Calculated properties

1. Ga4TeSe3 (P3m1, trigonal), under 2 GPa: PET-OMat-S+D3(BJ) (machine-learned potential) volume 24.4 Å^3/atom
2. CSi4 (Cm, monoclinic): GGA-PBE density 2.628 g/cm^3, average distance from each atom to its closest neighbor 2.046 Å, lattice parameter along the a axis 11.89 Å, lattice constant b 3.499 Å, unit cell dimension c 8.695 Å, lattice parameter β (conventional cell) 119.7 degrees
3. K2CdSiSe4 (I-4, tetragonal): LAK (remark: doubtful: it includes the strain energy of another functional's geometry) E_form -1.00 eV per atom
4. Sc6GaN7 (R-3m, rhombohedral): PET-OMAD-S+D3(BJ) (machine-learned potential) (remark: without LO-TO splitting) highest phonon wavenumber at q = 0 (without LO–TO splitting) 677 cm^-1
5. Co8Si3Ge (Pm, monoclinic), +1.5% equibiaxial strain in (001): GGA-PBE first-shell Ge bond distance (max.) 2.659 Å, perpendicular strain ε⊥ along the (001) normal -1.220 %
6. ScInN2 (P3m1): PW91 (remark: doubtful) direction-averaged hole mass mh (harmonic mean) 0.577 m0
7. TaNb3As2P2 (Cm), +2% biaxial strain in the (001) plane, other dimensions held: r²SCAN average distance from each atom to its closest neighbor 2.591 Å, minimum first-shell coordination distance d_min of Ta 2.562 Å, first-shell Ta bond distance (max.) 2.640 Å
8. Ga8Se7S (Cm, monoclinic): MACE-MPA-0+D3(BJ) (machine-learned potential) E_form -0.62 eV per atom
9. Pd (Fm-3m): AM05 C44 76.74 GPa; vs measured: C44 71.7 GPa (single crystal, 300 K, adiabatic)
10. SiO2 (P6222), +2.4% biaxial strain in the (10-10) plane: GGA-PBEsol me* 0.52 m0; vs measured: SiO2 (amorphous): electron mass 0.5 m_e (film, tunnelling effective mass, thermally grown thin oxide, Fowler-Nordheim tunnelling)
11. BeTeO4 (I-4, tetragonal): GGA-PBEsol static dielectric constant ε0 5.6
12. Sn3SiC4 (P-43m, cubic): WC direction-averaged hole mass mh (harmonic mean) 0.504 m0
13. CaBi2O4 (Fd-3m, cubic): GGA-PBE relative energy vs. the R3m polymorph 32.63 meV atom⁻¹
14. SnSiO4 (P-3m1, trigonal): SevenNet-0 (machine-learned potential) volume 22.5 Å^3/atom
15. SnZnO2 (P4mm, tetragonal), under 4 GPa: rev-vdW-DF2 lattice parameter along the a axis 3.861 Å, unit cell dimension c 15.59 Å, density 6.175 g/cm^3, average distance from each atom to its closest neighbor 2.091 Å
16. Mg3SeTe2 (P63mc, hexagonal): SevenNet-l3i5 (machine-learned potential) (remark: without LO-TO splitting) highest phonon wavenumber at q = 0 (without LO–TO splitting) 279 cm^-1
17. HfZrNi2Sn2 (R3m, rhombohedral), uniaxially strained by -2% along [0001]: GGA-PBE direction-averaged hole mass mh (harmonic mean) 0.576 m0, strain energy 4.275 meV atom⁻¹, σ_uniaxial (tensile > 0) -3.712 GPa
18. GaAl3O6 (R32): MACE-MPA-0 (machine-learned potential) volume 9.0 Å^3/atom
19. CoRhNiAl3 (P3m1, trigonal): SevenNet-0 (machine-learned potential) VRH shear modulus G 40.76 GPa, aggregate Young's modulus Y (VRH) 113.1 GPa, C11 249.1 GPa, C12 138.1 GPa, C13 121.2 GPa, C33 251.0 GPa
20. PtAg (P4/mmm): r²SCAN density of states within about 0.2 eV of the Fermi energy 0.519 states/eV per atom
21. antimony arsenide (SbAs) (Pm-3m, cubic): PET-OMAD-S (machine-learned potential) E_form 0.27 eV per atom
22. Be3Sn (P-6m2, hexagonal): GGA-PBE density of states within about 0.2 eV of the Fermi energy 0.455 states/eV per atom, average electron speed at the Fermi level 7.407 10⁵ m/s
23. TaWS2Se2 (P3m1, trigonal), (0001) plane strained biaxially by +1.5%, remaining dimensions unchanged: rVV10 strain energy 6.516 meV atom⁻¹, average in-plane stress (tensile positive) 3.248 GPa
24. CoPd2NiGe4 (Pm, monoclinic), -1.5% equibiaxial strain in (001): MACE-MPA-0 (machine-learned potential) volume 14.7 Å^3/atom